{"formula": "N on O's site in amorphous InGaZnO4", "case": "at an O site originally bonded to Ga at 1.90 Å, Zn at 2.13 Å, In at 2.18 Å, In at 2.25 Å", "xc": "DFT (r2SCAN)", "remark": "a learned potential made the glass; not checked against measurements, and a related check on crystals missed; one site in one model", "V_O filling energy per ½N2 (charge 0 vacant, -1 occupied, εF at the CBM, negative if energy is released) [eV]": 0.10, "V_O filling energy per ½N2 (charge +2 vacant, -1 occupied, εF at the CBM, negative if energy is released) [eV]": 0.40}